Compound & Symmetry & Theory & Bulk modulus [GPa] \\
\hline
Pd₉InSn₂ & No. 164 & DFT (PBEsol) & 178 \\
CsMg₄P₃ & No. 123 & MACE-MPA-0 (machine-learned potential) & 27 \\